PBE+U gives CEuPPt2 (Cmcm) a net magnetization of 0.00 μB per atom.
PBE+U predicts that Ca4Ni6O16W (Fmm2) has a net magnetization of 0.00 μB per atom.
PBEsol predicts that Au4In2PdSn (Pmm2) has a volume per atom of 19.4 A^3/atom.
r2SCAN+D3(BJ) gives arsenic(III) iodide (AsI3) (R-3) a harmonic mean of the directional hole effective masses of 1.334 m0.
PBE gives C2TiW (R-3m) a cell length a of 3.069 angstrom, a c lattice constant of 15.12 angstrom, a crystallographic density Dx of 10.32 g/cm³ and an average distance from each atom to its closest neighbor of 2.172 angstrom.
LDA gives N7Sc5Y2 (R-3m) a cell length a of 3.217 angstrom, a c lattice constant of 55.17 angstrom, a crystallographic density Dx of 5.044 g/cm³, an average distance from each atom to its closest neighbor of 2.261 angstrom, a shortest Y nearest-neighbour distance of 2.347 angstrom and a maximum distance from Y to its first-shell neighbors of 2.347 angstrom.
GFN1-xTB (tight binding) predicts that C2N3Ti5 (R-3m) (-3% biaxial strain in the (0001) plane, other dimensions held) has a strain energy of 30.79 meV/atom and an average in-plane stress (tensile positive) of -19.65 GPa.
r2SCAN predicts that an atomically thin sheet of GeSbTe4Y (remark: doubtful) has an ionisation energy of 6.29 eV.
PW91 gives CoMnNi2 (Pmmm) (+1% uniaxial strain along [001]) a D(E) averaged from about 0.4 eV below to about 0.4 eV above EF of 1.188 states/eV per atom and a largest atomic spin magnetic moment of 2.899 Bohr magnetons.
PBEsol predicts that Co6Ge3Si3V (P6mm) has a calculated band gap Eg of 0.00 eV.
PBEsol gives Ge4MnTa (C2/m) (+2.4% uniaxial strain along [010]) a calculated band gap Eg of 0.00 eV.
PBE gives BaO6SrZr2 (Amm2) (-1.5% biaxial strain in the (010) plane) (remark: doubtful) a strain energy of 6.517 meV/atom.
r2SCAN+SOC predicts that SiTi3 (P4_2/n) has a calculated band gap Eg of 0.00 eV.
PET-OMAD-S+D3(BJ) (machine-learned potential) predicts that InP3O9 (Cc) (-1.5% biaxial strain in the (001) plane, other dimensions held) has a strain energy of 2.636 meV/atom and an average in-plane stress (tensile positive) of -2.218 GPa.
HSE06 predicts that an atomically thin sheet of Cd2SSe (remark: doubtful) has an ionisation energy of 5.40 eV.
AM05 gives Ag4GaLa2Pb (R-3m) (+1.8% shear strain between [1-100] and [0001]) a D(E) averaged from about 0.2 eV below to about 0.2 eV above EF of 0.271 states/eV per atom.
PBEsol predicts that Ge3Ta5 (I4/mcm) (+0.5% biaxial strain in the (001) plane) has a D(E) averaged from about 0.4 eV below to about 0.4 eV above EF of 0.383 states/eV per atom.
PBEsol gives K3Bi (Fm-3m) (at 2 GPa) a calculated band gap Eg of 0.73 eV.
MACE-MPA-0 (machine-learned potential) predicts that C7Mo6W (P-6m2) (-0.8% biaxial strain in the (11-20) plane) has a strain energy of 3.012 meV/atom and an average in-plane stress (tensile positive) of -5.918 GPa.
PBEsol gives HfO9Sr3Ti2 (P4/mmm) (+0.8% biaxial strain in the (110) plane) a strain energy of 1.608 meV/atom and an average in-plane stress (tensile positive) of 2.797 GPa.
PBE predicts that cobalt rhodite (CoRh2O4) (Fd-3m) (-2.25% biaxial strain in the (001) plane) has a net magnetization of 0.43 μB per atom.
PBEsol predicts that AsAu3S3 (R3c) has a calculated minimum direct band gap of 1.461 eV.
PBEsol predicts that CoNi3 (Cmmm) (+1% biaxial strain in the (001) plane) has a net magnetization of 0.91 μB per atom. As measured, unstrained CoNi3 (Fm-3m) has a saturation moment per atom of 0.9 μB (extrapolated to 0 K and infinite field, magnetic induction).
PBE+U predicts that K3O3V (P2_13) has a largest atomic spin magnetic moment of 0.000 Bohr magnetons.
HSE06@PBE gives AsLi2PZn2 (R3m) (+2.4% biaxial strain in the (0001) plane) a calculated minimum direct band gap of 1.447 eV.
SevenNet-l3i5 (machine-learned potential) predicts that Ag4Pt (Immm) (remark: without LO-TO splitting) has a highest-frequency Γ mode without LO–TO splitting of 148 cm⁻¹.
r2SCAN gives an atomically thin sheet of gallium(II) selenide (GaSe) an EA of 3.58 eV.
PBEsol predicts that Cr4NbTa (F-43m) (-1% biaxial strain in the (001) plane) has a calculated band gap Eg of 0.00 eV.
LDA predicts that Mo4SSe7 (Cm) (+2.4% biaxial strain in the (100) plane, other dimensions held) has a harmonic mean of the directional hole effective masses of 0.757 m0.
r2SCAN+D3(BJ) predicts that BiBr (C2/m) has an average of the 2 shortest interatomic distances from the Br site of 2.919 angstrom.
PET-OMAD-S (machine-learned potential) gives double perovskite Cs2AgSbCl6 (Fm-3m) (-3% uniaxial strain along [001], other dimensions held) a strain energy of 4.608 meV/atom and a uniaxial stress (+ tensile, − compressive) of -1.792 GPa.
PBE predicts that Ba2O6RuTi (P4/mmm) (+1.5% biaxial strain in the (100) plane, other dimensions held) has an average distance from each atom to its closest neighbor of 2.189 angstrom, a shortest Ti nearest-neighbour distance of 2.009 angstrom and a maximum distance from Ti to its first-shell neighbors of 2.040 angstrom.